First-principles data

We ran PBEsol on Sc2ZrNiCu2Al3 in Amm2 (+1.5% biaxial strain in the (100) plane) and found that its electronic density of states near the Fermi level (within about 0.2 eV) is 0.531 states/eV per atom and its mean in-plane stress σ∥ (positive = tensile) is 1.260 GPa. We ran r²SCAN+SOC on tetragonal InGa2 in I4/mmm, tetragonal ((001) plane strained biaxially by +1%) (remark: doubtful: the k-mesh, or the interpolation on it, may be too coarse) and found that its strain energy is 1.789 meV atom⁻¹ and its mean in-plane stress σ∥ (positive = tensile) is 0.918 GPa. When orthorhombic VWO4 in Pmn2_1, orthorhombic is calculated with PBEsol, the net magnetization is 0.24 Bohr magnetons per atom. When Ba2Pd3O5 in Cmmm (at 15 GPa) is calculated with PET-MAD-S 1.6 (machine-learned potential), the V/N is 14.0 Å³ per atom. We ran BEEF-vdW on rhombohedral IrCo4Ni2 in R3m, rhombohedral (remark: doubtful: it includes the strain energy of another functional's geometry) and found that its E_form is 0.08 eV atom⁻¹. When cubic Ba2GaNbO6 in Fm-3m, cubic is calculated with r2SCAN (remark: doubtful), the CBM effective mass is 1.72 m0. When triclinic Rh4Co6NiRu in P-1, triclinic is calculated with vdW-DF2, the electronic density of states near the Fermi level (within about 0.4 eV) is 1.481 states/eV per atom, the spin polarisation of the electronic states near the Fermi level is -12.11 % and the maximum atom-resolved spin moment is 1.550 μ_B. When orthorhombic Zr3Fe2Cu in Cmmm, orthorhombic ((001) plane strained biaxially by +1%) is calculated with PBEsol, the electronic density of states near the Fermi level (within about 0.2 eV) is 0.691 states/eV per atom, the strain energy is 2.405 meV atom⁻¹ and the mean in-plane stress σ∥ (positive = tensile) is 2.594 GPa.